Calculated properties

| crystal | theory | remark | change in the slab's magnetic moment [μB] |
|---|---|---|---|
| Co in place of one Cu atom 4.1 Å below the Cu(111) surface | rev-vdW-DF2 | its moment differs between functionals, so its structure may too | 0.9 |